Simulation summary

Calculations on one Ir atom on suspended single-layer 1T-SnS2 with a closest-spaced pair of V_S, one per face with rev-vdW-DF2 on r²SCAN+rVV10 geometries (remark: not checked against measurements) yield a penetration barrier through the sheet from the landing site of 2.26 eV.

Calculations on one Ti atom on free-standing monolayer h-BN with a single B vacancy, at 6% biaxial tension with rev-vdW-DF2 on r²SCAN+rVV10 geometries (remark: not checked against measurements) yield a penetration barrier through the sheet from the landing site of 0.26 eV.

Calculations on one Pd atom on free-standing pristine monolayer 1H-WSe2, at 6% biaxial tension with rev-vdW-DF2 on r²SCAN+rVV10 geometries (remark: not checked against measurements; assumes that the spin changes freely) yield a penetration barrier through the sheet from the landing site of 1.57 eV.

Calculations on one Pb atom on free-standing monolayer h-BN with a four-atom hole (one B and its three neighbours) with HSE06+rVV10 on r²SCAN+rVV10 geometries (remark: not checked against measurements; the path didn't fully converge; assumes that the spin changes freely) yield a penetration barrier through the sheet from the landing site of 2.86 eV.

With rev-vdW-DF2 on r²SCAN+rVV10 geometries, we obtain for single Cs atom on freestanding pristine monolayer 1H-MoTe2 (remark: not checked against measurements) a penetration barrier through the sheet from the landing site of 7.16 eV and a ΔE‡ for passage through the sheet from the most stable site of 7.19 eV.

With rev-vdW-DF2 on r²SCAN+rVV10 geometries, we obtain for isolated Na atom on defective free-standing ML 1H-WS2 (one V_S, upper S sublayer) (remark: not checked against measurements) a through-sheet diffusion barrier from above, starting at the landing site of 8.49 eV and an activation energy for passing through the sheet from below, starting from the landing site of 8.12 eV.

Calculations on isolated Ga atom on defective free-standing ML 1H-MoSe2 (one V_Se, upper Se sublayer) with rev-vdW-DF2 on r²SCAN+rVV10 geometries (remark: not checked against measurements; assumes that the spin changes freely) yield a through-sheet diffusion barrier from above, starting at the landing site of 3.64 eV and an activation energy for passing through the sheet from below, starting from the landing site of 3.15 eV.

Calculations on one Ag atom on free-standing monolayer h-BN with a single B vacancy, at 2% biaxial tension with rev-vdW-DF2 on r²SCAN+rVV10 geometries (remark: not checked against measurements; assumes that the spin changes freely; leaving the opening costs more) yield a penetration barrier through the sheet from the landing site of 1.06 eV.

With HSE06+rVV10 on r²SCAN+rVV10 geometries, we obtain for isolated Zn atom on defective free-standing ML 1T-PtSe2 (one V_Se, upper Se sublayer) (remark: not checked against measurements; assumes that the spin changes freely) a through-sheet diffusion barrier from above, starting at the landing site of 1.82 eV and an activation energy for passing through the sheet from below, starting from the landing site of 1.02 eV.

Calculations on a pristine free-standing h-BN monolayer with one B atom on its surface with RPBE-D3(0) on r²SCAN+rVV10 geometries (remark: r2SCAN+rVV10 missed the one such barrier measured; bonds of the sheet break open; the atom probably desorbs more easily than it passes; changing places with one of the sheet's atoms may be far easier; partly strain, at r2SCAN+rVV10's lattice constant) yield a penetration barrier through the sheet from the landing site of 1.59 eV.

With r²SCAN+rVV10, we obtain for one Li atom on free-standing monolayer h-BN with a single B vacancy, at 2% biaxial tension (remark: not checked against measurements; leaving the opening costs more) a penetration barrier through the sheet from the landing site of 1.36 eV.

With RPBE on r²SCAN+rVV10 geometries, we obtain for lone sodium atom on a free-standing one-layer GaS membrane with one missing S atom in the top face (remark: not checked against measurements) a through-sheet diffusion barrier from above, starting at the landing site of 3.02 eV and an activation energy for passing through the sheet from below, starting from the landing site of 3.19 eV.

With rev-vdW-DF2 on r²SCAN+rVV10 geometries, we obtain for one W atom on free-standing graphene with a six-atom hole (one ring) whose 6 rim atoms each carry one H (remark: not checked against measurements; a trap on the path costs more to leave) a penetration barrier through the sheet from the landing site of 0.62 eV.

With rev-vdW-DF2 on r²SCAN+rVV10 geometries, we obtain for one Pt atom on free-standing monolayer 1H-MoS2 with a 21.8° tilt boundary of pentagons and heptagons, with S-S bonds (remark: not checked against measurements; leaving the opening costs more) a penetration barrier through the sheet from the landing site of 0.96 eV and a ΔE‡ for passage through the sheet from the most stable site of 1.60 eV.

With RPBE on r²SCAN+rVV10 geometries, we obtain for single Cu atom on freestanding 1H-WS2 monolayer with two adjacent S vacancies in the top S layer (remark: not checked against measurements) a through-sheet diffusion barrier from above, starting at the landing site of 4.50 eV and an activation energy for passing through the sheet from below, starting from the landing site of 3.33 eV.

With rev-vdW-DF2 on r²SCAN+rVV10 geometries, we obtain for single Mo atom on freestanding 1H-MoS2 monolayer with two adjacent S vacancies in the top S layer (remark: not checked against measurements; from below, a trap on the path costs more to leave) a through-sheet diffusion barrier from above, starting at the landing site of 2.74 eV and an activation energy for passing through the sheet from below, starting from the landing site of 0.17 eV.

Calculations on single Mo atom on free-standing graphene with a six-atom vacancy (one ring removed) whose 6 edge atoms are each terminated by one F with rev-vdW-DF2 on r²SCAN+rVV10 geometries (remark: not checked against measurements; a trap on the path costs more to leave; the highest hop lies on one face, not in the crossing) yield a penetration barrier through the sheet from the landing site of 0.87 eV.

Calculations on one Sb atom on a perfect, vacancy-free 1T-HfS2 ML sheet (freestanding) with rev-vdW-DF2 on r²SCAN+rVV10 geometries (remark: not checked against measurements; may not be converged) yield a penetration barrier through the sheet from the landing site of 3.34 eV.

Calculations on isolated Zn atom on free-standing monolayer 1H-MoS2 containing a tilt grain boundary of misorientation angle 21.8° made of 5- and 7-membered rings with S-S homoelemental bonds with RPBE on r²SCAN+rVV10 geometries (remark: not checked against measurements; the saddle is unconfirmed; a trap on the path costs more to leave) yield a penetration barrier through the sheet from the landing site of 0.65 eV.

With HSE06+rVV10 on r²SCAN+rVV10 geometries, we obtain for one Pd atom on free-standing graphene with a divacancy whose 4 rim atoms each carry one H (remark: not checked against measurements) a penetration barrier through the sheet from the landing site of 1.46 eV.

Calculations on single Ti atom on freestanding monolayer 1H-MoTe2 with a V_Mo defect with RPBE on r²SCAN+rVV10 geometries (remark: not checked against measurements; the top is a crossing of two electronic states; a trap on the path costs more to leave; leaving the opening costs more) yield a penetration barrier through the sheet from the landing site of 0.12 eV.

With HSE06+rVV10 on r²SCAN+rVV10 geometries, we obtain for one Cr atom on free-standing pristine monolayer 1T-ZrS2 (remark: not checked against measurements; may not be converged; assumes that the spin changes freely) a penetration barrier through the sheet from the landing site of 3.36 eV.

Calculations on isolated Ni atom on defective free-standing ML 1T-HfS2 (one V_S, upper S sublayer) with rev-vdW-DF2 on r²SCAN+rVV10 geometries (remark: not checked against measurements) yield a through-sheet diffusion barrier from above, starting at the landing site of 1.54 eV and an activation energy for passing through the sheet from below, starting from the landing site of 1.53 eV.

Calculations on single Cu atom on freestanding pristine monolayer 1H-TaS2 with r²SCAN+rVV10 on rev-vdW-DF2 geometries (remark: not checked against measurements; noisy, as this method makes the sheet falsely magnetic) yield a penetration barrier through the sheet from the landing site of 3.29 eV.

Calculations on single W atom on freestanding pristine monolayer 1H-NbS2 with RPBE on rev-vdW-DF2 geometries (remark: not checked against measurements) yield a penetration barrier through the sheet from the landing site of 2.42 eV.

With r²SCAN+rVV10, we obtain for one K atom on an unsupported 1H-MoS2 monolayer in which a single Mo is replaced with Nb (remark: not checked against measurements) a penetration barrier through the sheet from the landing site of 11.97 eV.

With rev-vdW-DF2 on r²SCAN+rVV10 geometries, we obtain for Nb single atom on defective free-standing 1H-MoS2 monolayer with a seven-atom vacancy (1 Mo + its 6 S neighbours) (remark: not checked against measurements; the empty opening is metastable; leaving the opening costs more) a penetration barrier through the sheet from the landing site of 0.59 eV.

Calculations on single Sc atom on freestanding monolayer 1H-WSe2 with a V_W defect with r²SCAN+rVV10 (remark: not checked against measurements; a trap on the path costs more to leave; from below, a trap on the path costs more to leave; leaving the opening costs more) yield a through-sheet diffusion barrier from above, starting at the landing site of 0.01 eV and an activation energy for passing through the sheet from below, starting from the landing site of 0.01 eV.

With RPBE on r²SCAN+rVV10 geometries, we obtain for one Ru atom on free-standing pristine monolayer 1H-WSe2, at 4% biaxial tension (remark: not checked against measurements; a trap on the path costs more to leave) a penetration barrier through the sheet from the landing site of 0.43 eV.

Calculations on Hf on free-standing 1L h-BN with a V_B whose 3 under-coordinated rim atoms are replaced by O with r²SCAN+rVV10 (remark: not checked against measurements) yield a penetration barrier through the sheet from the landing site of 2.12 eV.

With rev-vdW-DF2 on r²SCAN+rVV10 geometries, we obtain for Ga single atom on suspended monolayer h-BN with a single V_N defect (remark: not checked against measurements) a through-sheet diffusion barrier from above, starting at the landing site of 3.50 eV and an activation energy for passing through the sheet from below, starting from the landing site of 3.51 eV.

With RPBE-D3(0) on r²SCAN+rVV10 geometries, we obtain for one S atom on free-standing graphene with a six-atom hole (one ring) whose 6 rim atoms are replaced by O (remark: r2SCAN+rVV10 missed the one such barrier measured; assumes that the spin changes freely; partly strain, at r2SCAN+rVV10's lattice constant) a penetration barrier through the sheet from the landing site of 1.95 eV.